DFT results

Formula, Space group, System, Functional, Remark, Result, experiment
bixbyite In2O3, Ia-3, "Mo on In's site, in its lowest form at each charge", r2SCAN meta-GGA, not checked against measurements, transition level ε(+2/+3) measured from the VBM 1.05 eV; pressure derivative of the (+3/+2) level position above the valence-band maximum -20 meV/GPa; ∂(E_CBM − ε(+3/+2))/∂P 54 meV/GPa, -
zinc-blende GeSi, -, Pd on the Ge site (Pd_Ge), HSE06 hybrid DFT, less sure for a partly filled d or f shell, acceptor ionization energy (-1/0) 0.65 eV; transition level ε(-1/0) measured down from the CBM 0.44 eV, -
α-N₄Si₃, "P31c, #159", "Se on the N site (Se_N), Wyckoff 6c, CN = 3 (Si), d_avg = 1.73 Å", DD-RSH-CAM, this method missed its lab check, transition level ε(-1/+1) measured from the VBM 4.85 eV; transition level ε(-1/+1) measured down from the CBM 2.40 eV; transition level ε(-3/-1) measured from the VBM 5.84 eV; transition level ε(-3/-1) measured down from the CBM 1.41 eV, -
ferroelectric orthorhombic O₂Zr, -, P interstitial defect (Pᵢ), HSE06 hybrid DFT, a lower state may be missing; the host's gap may be too narrow; this method missed its lab check, transition level ε(+1/+3) measured from the VBM 3.64 eV; transition level ε(+1/+3) measured down from the CBM 1.89 eV, -
cubic O₃Y₂, -, "oxygen divacancy (V_O–V_O), lowest-energy structure taken separately for each charge", HSE06 hybrid DFT, not checked against measurements, transition level ε(0/+1) measured from the VBM 4.58 eV; pressure derivative of the (+1/0) level position above the valence-band maximum 3 meV/GPa; ∂(E_CBM − ε(+1/0))/∂P 26 meV/GPa, -
periclase (MgO), -, Ni interstitial defect (Niᵢ), DD-RSH-CAM, a lower state may be missing; less sure for a partly filled d or f shell; the carriers may be the host's own; a charge may not be stable; the host's gap may be too wide; this method missed its lab check, transition level ε(+3/+4) measured from the VBM 0.76 eV; transition level ε(+3/+4) measured down from the CBM 7.76 eV; transition level ε(+2/+3) measured from the VBM 1.06 eV; transition level ε(+2/+3) measured down from the CBM 7.47 eV, -
trigonal FOY, -, Sn on the Y site (Sn_Y), r²SCAN with HSE06 band edges, the host's gap may be too narrow; this method missed its lab check, transition level ε(-1/+1) measured from the VBM 3.66 eV; transition level ε(-1/+1) measured down from the CBM 2.98 eV, -
substitutional Te on the Se site in freestanding 1T-SnSe₂ monolayer, -, -, HSE06 hybrid DFT, one charge is never the lowest in HSE06 (negative U); such values missed their lab check, transition level ε(+1/+2) measured from the VBM 0.26 eV; transition level ε(+1/+2) measured down from the CBM 1.26 eV; (+2/+1) charge transition level relative to the vacuum level -6.31 eV, -
4H-CSi, "P6₃mc, #186", "Ir interstitial defect (Irᵢ), lowest-energy structure taken separately for each charge", DD-r²SCAN, not checked against measurements, acceptor ionization energy (-1/0) 2.09 eV; pressure derivative of the (0/-1) level position above the valence-band maximum -7 meV/GPa; ∂(E_CBM − ε(0/-1))/∂P 10 meV/GPa, -
wurtzite GaN, -, "As on the Ga site (As_Ga), μ_tot(q = +1) = 1 μB, μ_tot(q = 0) = 0 μB", DD-r²SCAN, one charge is never the lowest (negative U), transition level ε(0/+1) measured from the VBM 2.68 eV; donor ionization energy (0/+1) 1.01 eV, "GaN (P63mc): defect level above the valence band 0.6 eV (for As, donor-like state, approximate value)"
"O_i defect in amorphous In-Ga oxide, cation ratio In:Ga = 1:5", -, "site optimized at q = 0 to a peroxide unit, with Ga neighbors 1.99 and 2.07 Å from one O and 1.88 and 2.34 Å from the other", r2SCAN meta-GGA, "a learned potential made the glass; not checked against measurements, and a related check on crystals missed; one site in one model", transition level ε(-2/0) measured from the VBM 0.26 eV, -
Si2N2O, Cmc21, "Ni on Si's site, in its lowest form at each charge", HSE06 hybrid DFT, the spin is unsure; not checked against measurements, acceptor ionization energy (-1/0) 1.09 eV; pressure derivative of the (0/-1) level position above the valence-band maximum 13 meV/GPa; ∂(E_CBM − ε(0/-1))/∂P 45 meV/GPa, -
diamond cubic Si, Fd-3m, "Ga on Si's site next to Zn on Si's site, in its lowest form at each charge", DD-r²SCAN, -, acceptor ionization energy (-1/0) 0.23 eV; pressure derivative of the (0/-1) level position above the valence-band maximum -2 meV/GPa; ∂(E_CBM − ε(0/-1))/∂P -15 meV/GPa, -
Ag on Mo's site in free-standing monolayer 2H-MoS2, -, -, HSE06 hybrid DFT, such values missed their lab check, transition level ε(-2/-1) measured from the VBM 2.51 eV; transition level ε(-2/-1) measured down from the CBM -0.29 eV; (-1/-2) charge transition level relative to the vacuum level -3.86 eV, -
GeSi3, P-4m2, "Pt on Si's site, an ordered alloy, on the 1c site with 4 Si neighbours at a mean 2.36 Å", r²SCAN with HSE06 band edges, "spin-orbit coupling matters here, and is left out; less sure for a partly filled d or f shell; a charge may not be stable; this method missed its lab check", transition level ε(+1/+2) measured from the VBM 0.03 eV; transition level ε(+1/+2) measured down from the CBM 0.89 eV, -
rutile O₂Ti, -, Cu interstitial defect (Cuᵢ), HSE06 hybrid DFT, a lower state may be missing; less sure for a partly filled d or f shell; the host's gap is unsure; this method missed its lab check, transition level ε(+2/+3) measured from the VBM 0.86 eV; transition level ε(+2/+3) measured down from the CBM 2.55 eV; transition level ε(+1/+2) measured from the VBM 2.65 eV; transition level ε(+1/+2) measured down from the CBM 0.76 eV; transition level ε(0/+1) measured from the VBM 3.21 eV; donor ionization energy (0/+1) 0.20 eV, -
in-layer C interstitial in free-standing InSe monolayer, -, -, HSE06 hybrid DFT, such values missed their lab check, transition level ε(-2/-1) measured from the VBM 2.51 eV; transition level ε(-2/-1) measured down from the CBM -0.24 eV; (-1/-2) charge transition level relative to the vacuum level -3.93 eV, -
O-on-N defect at an inner N position in a single layer of WSi₂N₄ in vacuum, -, -, r²SCAN+rVV10+SOC, such values missed their lab check, transition level ε(-1/+1) measured from the VBM 1.57 eV; transition level ε(-1/+1) measured down from the CBM 0.65 eV; (+1/-1) charge transition level relative to the vacuum level -3.64 eV, -
polar orthorhombic HfO₂, "Pca2₁, #29", "Ta on the Hf site (Ta_Hf), μ_tot(q = +1) = 0 μB, μ_tot(q = 0) = 1 μB", HSE06 hybrid DFT, -, transition level ε(0/+1) measured from the VBM 4.67 eV; donor ionization energy (0/+1) 1.41 eV, -
interstitial H inside the layer in free-standing monolayer 2H-MoTe2, -, -, rev-vdW-DF2, such values missed their lab check, transition level ε(0/+1) measured from the VBM 0.78 eV; donor ionization energy (0/+1) 0.33 eV; (+1/0) charge transition level relative to the vacuum level -4.30 eV; acceptor ionization energy (-1/0) 1.37 eV; transition level ε(-1/0) measured down from the CBM -0.26 eV; (0/-1) charge transition level relative to the vacuum level -3.71 eV, -
2H-Se₂W, -, Au on the W site (Au_W), r²SCAN+rVV10 with HSE06 band edges, "spin-orbit coupling matters here, and is left out; less sure for a partly filled d or f shell", transition level ε(0/+1) measured from the VBM 0.30 eV; donor ionization energy (0/+1) 1.21 eV; acceptor ionization energy (-1/0) 0.89 eV; transition level ε(-1/0) measured down from the CBM 0.62 eV, -
Al₃N₄Y, "Cm, #8", "Ga on the Y site (Ga_Y), chemically ordered alloy", HSE06 hybrid DFT, a charge may not be stable; the host's gap may be too narrow, transition level ε(0/+1) measured from the VBM 0.30 eV; donor ionization energy (0/+1) 3.44 eV, -
"O_i defect in amorphous In-Ga oxide, cation ratio In:Ga = 2:1", -, "site of a peroxide dumbbell at defect charge 0, one O lying 1.90 Å from Ga and 2.28 Å from In, its partner 1.89 Å from Ga and 2.48 Å from In", r2SCAN meta-GGA, "a learned potential made the glass; not checked against measurements, and a related check on crystals missed; one site in one model", transition level ε(-2/0) measured from the VBM 0.82 eV, -
alpha-quartz SiO2, P3221, Ce on Si's site, r²SCAN with HSE06 band edges, less sure for a partly filled d or f shell; a charge may not be stable; an unsure finite-size correction; the carriers may be the host's own; the host's gap may be too narrow; not checked against measurements, transition level ε(+1/+2) measured from the VBM 0.22 eV; transition level ε(+1/+2) measured down from the CBM 7.57 eV, -